Cl substituting for Si in C40 CrSi2 (space group P6222) (1 in 18) was studied in DFT (PBEsol), where its theoretical energy of the lowest unoccupied state relative to the highest occupied state equals 0.000 eV. Within DFT (PBEsol), Y3Sc3RhSi2 (space group P-62m) is found to have an E_f of -0.69 eV/atom. Within hybrid DFT (HSE06), the Co2Pt (100) surface (space group C2/m) (7.7 Å thick) is found to have a D(E) averaged from about 0.2 eV below to about 0.2 eV above EF of 0.295 states/eV per atom, a spin polarisation in the vicinity of the Fermi level of -13.40 % and a maximum site-projected spin moment of 2.365 μ_B. ZrSc3Co8Al4 (space group Pm-3m) was studied in hybrid DFT (HSE06), where its theoretical VBM–CBM gap equals 0.00 eV. Cd3HgSeTe3 (space group Cm) was studied in hybrid DFT (HSE06), where its smallest interatomic separation equals 2.659 Å. Within optPBE-vdW, the LiCeCu2P2 (11-20) surface (space group P-3m1) (7.9 Å thick) is found to have a theoretical VBM–CBM gap of 0.00 eV. Within r²SCAN+SOC, indium substituting for tin in Mg8SiSn3 (space group Pm-3m) (substitution level 1/6) is found to have a ΔE_sub of 0.67 eV. Arsenic substituting for phosphorus in Cu5AlP (space group P4/mmm) (substitution level 1/4) was studied in hybrid DFT (HSE06), where its D(E) averaged from about 0.4 eV below to about 0.4 eV above EF equals 0.232 states/eV per atom. Within TM, lead substituting for aluminum in MnAlSi (space group P4/nmm) (substitution level 1/8) is found to have a D(E) averaged from about 0.4 eV below to about 0.4 eV above EF of 0.458 states/eV per atom, a spin polarisation in the vicinity of the Fermi level of -25.14 %, a total spin magnetic moment of the cell of 14.54 μ_B and a maximum site-projected spin moment of 1.971 μ_B. Within HSE12s, the Nb7Ru (100) surface (space group I4/mmm) (11.4 Å thick) is found to have an electron work function of 4.51 eV. Within DFT (r2SCAN), VIn4 (space group Im-3m) is found to have a net spin moment of 0.20 μB/atom. Arsenic substituting for germanium in SrRu2Ge2 (space group I4/mmm) (substitution level 1/10) was studied in DFT (LDA), where its D(E) averaged from about 0.4 eV below to about 0.4 eV above EF equals 0.509 states/eV per atom. MnPtS2O8 (space group C2/m) was studied in hybrid DFT (HSE06), where its net spin moment equals 0.58 μB/atom. BaPdZnSb2 (space group P4/nmm) was studied in OFR2 (remark: doubtful: it includes the strain energy of another functional's geometry), where its E_f equals -0.73 eV/atom. Within DFT (PBEsol), Zn2AgF5 (space group Cmcm) is found to have a G_VRH of 18.74 GPa, a Young's modulus (Voigt–Reuss–Hill average) of 51.82 GPa, a max. Γ phonon freq. (computed cell) of 454.8 cm^-1, a Hill-averaged Poisson ratio of 0.383, an aggregate compressional wave velocity VP of 4.293 km s⁻¹ and a transverse sound velocity vt of the polycrystalline aggregate of 1.871 km s⁻¹. Within DFT (r2SCAN), the (001) surface of V2Ru (space group Cmcm) (6.3 Å film) is found to have a D(E) averaged from about 0.2 eV below to about 0.2 eV above EF of 1.160 states/eV per atom. Within r²SCAN+D3(BJ), an ultrathin sheet of AlB7N4P4 (space group Cm) (1 monolayer) is found to have an E_f of -0.38 eV/atom. Within rev-vdW-DF2, Rb2KRhCl6 (space group P-3m1) is found to have a mean atomic volume of 31.9 Å³/atom. Within DFT (PBEsol), the RuTlTeO6 (11-20) surface (space group P312) (10.5 Å thick) is found to have a net spin moment of 0.00 μB/atom. A film with its surfaces parallel to the (11-20) planes of InGaTe (ca. 8 Å thick) was studied in DFT (PBEsol), where its electron work function equals 3.96 eV. the LaScPt2Ge2 (10-10) surface (space group P-3m1) (15.1 Å thick) was studied in DFT (PBEsol), where its electron work function equals 4.71 eV. Within DFT (PBEsol), germanium substituting for tin in chalcopyrite-type ZnSnP2 (substitution level 1/10) is found to have a theoretical largest spacing between adjacent energy levels near the Fermi level of 0.845 eV and a theoretical energy of the lowest unoccupied state relative to the highest occupied state of 0.845 eV. Experimentally, undoped ZnSnP2 (I-42d) has a band gap of 1.66 eV (298 K, direct). Within hybrid DFT (HSE06), hafnium substituting for scandium in ScRhPt2 (space group P4/mmm) (substitution level 1/8) is found to have a ΔE_sub of -0.45 eV. Within hybrid DFT (HSE06), a neutral zinc monovacancy in CaZnGe (space group P31m) (27-atom simulation cell, with respect to the elemental phases) (remark: doubtful: it includes the strain energy of another functional's geometry) is found to have an E_f of 1.43 eV.